the study of doping limits (r2SCAN, against HSE06's band edges) predicts that Mg2N3P (space group #36) has an n-type doping limit (E_CBM − EF) of 1.30 eV, a VBM-referenced Fermi energy at the hole-doping limit of -0.01 eV and a higher of the two doping limits, each measured into the gap from its band edge of 1.30 eV.
the study of doping limits (r2SCAN+rVV10, against HSE06's band edges) gives AlCu2GaS4 (space group #82) an n-type doping limit (E_CBM − EF) of 1.09 eV, a VBM-referenced Fermi energy at the hole-doping limit of -0.28 eV and a minimum of the electron and hole doping limits of -0.28 eV.